Calculated properties

* In5Al2As4P3 in R3m, rhombohedral: SevenNet-l3i5 (machine-learned potential) formation energy per atom -0.30 eV atom⁻¹